First-principles data

crystal; space group; system; theory; remark; result
polar orthorhombic (Pca21) HfO2 with Mg on 3.12% of the cation sites and compensating vacancies on 1.56% of the O sites; -; (001) film at -2% biaxial strain, one quasi-random Hf31MgO63 cell, uniform polarization reversal with the polar and spacer layers swapping roles; LDA; "the same calculation in r2SCAN+rVV10 missed its lab check; real films switch at far lower fields"; "forward intrinsic coercive field (maximum-slope estimate from the switching path) 15.5 MV/cm; homogeneous-switching coercive field from the path's steepest slope, backward 13.9 MV/cm"
free pair of neutral magnesium and yttrium atoms; -; lowest-lying state found, central collision (b = 0), energy in the centre-of-mass frame; scalar-relativistic LDA; not checked against measurements; "minimum approach distance at an energy of 1 eV 2.270 Å; minimum approach distance at an energy of 3 eV 2.008 Å; minimum approach distance at an energy of 10 eV 1.636 Å; minimum approach distance at an energy of 30 eV 1.319 Å; minimum approach distance at an energy of 100 eV 0.988 Å; minimum approach distance at an energy of 300 eV 0.715 Å"
second transition state in the aqueous cleavage of the Ge-O bond of GeF3-OSiH3 (a cluster model of SiGe's oxide) by HF with H3O⁺; -; "3 further explicit waters, etchant at 1 mol/L, its parts already together, associative path; at this point: Ge-O forms and H transfer"; B3LYP-D4/C-PCM; -; "d(Ge–O) for the bond to the leaving group 1.828 Å; magnitude of the imaginary frequency ν‡ 36 cm-1; incipient Ge–O bond length 2.976 Å; angle θ between the incipient bond and the bond to the leaving group (LG) 75 deg"
β-Si3N4(0001) surface with OH and NH densities of 6.0 and 6.0 nm⁻², respectively; -; "H2 adsorbed on a full inhibitor layer of bis(dimethylamino)dimethylsilane (bound by SiMe2(NMe2)2 + H* → SiC4H12N* + C2H7N; 2.0 per nm²), 1.50 nm² supercell"; rev-vdW-DF2//r²SCAN+rVV10; "r2SCAN+rVV10 missed its lab check on layers' densities and losses; the slab has a lower form"; molecular ΔE_ads (negative for binding) -0.04 eV
the aqueous cleavage of the Si-O bond of Si(OSiH3)F2-OSiH3 (a cluster model of SiO2) by water; -; 3 further explicit waters, in pure water, associative path; ωB97M-V/SMD//B3LYP-D4; this method missed its lab check; "gas-phase electronic energy term in the Gibbs free energy barrier ΔG‡ at 25 °C 2.9 kJ mol⁻¹; continuum solvation term of the activation Gibbs energy ΔG‡ at 25 °C -15.3 kJ mol⁻¹; ZPE contribution to ΔG‡ at 25 °C 6.4 kJ mol⁻¹; finite-temperature enthalpy correction to the Gibbs free energy barrier (without ZPVE) at 25 °C -1.7 kJ mol⁻¹; −TΔS‡ at 25 °C 50.9 kJ mol⁻¹"
Ti-Fe compound TiFe; #221; DFT-r2SCAN optimised crystal structure; PBEsol + Boltzmann transport with a constant mean free path; the same calculation in r2SCAN missed its lab check; ordinary low-field Hall coefficient R_H at 295 K (negative for electrons) 2.79 ×10⁻¹⁰ m³/C
gas-phase reaction cyclo[C(CCH)CHCHCHCHCH] → cyclo[C(CCH)CHCCHCHCH] + H; -; -; RPBE//PBE0-D3(BJ); -; ΔH_298K of reaction 441.4 kJ mol⁻¹
reaction of adsorbed cyclo[CCH(O)CH2CH2CCHCH2CH] with adsorbed O to adsorbed cyclo[CCH(O)CH2CH2CCHCHCH] and OH on Rh(111); -; -; harmonic transition-state theory on RPBE//rev-vdW-DF2; -; "base-10 logarithm of the per-site forward rate constant in s⁻¹ at 200 °C and unit coverages -0.9; base-10 logarithm of the per-site forward rate constant in s⁻¹ at 300 °C and unit coverages 1.6; base-10 logarithm of the per-site forward rate constant in s⁻¹ at 400 °C and unit coverages 3.4; log10 of the backward rate constant in site⁻¹ s⁻¹ at 300 °C and unit coverages -1.4"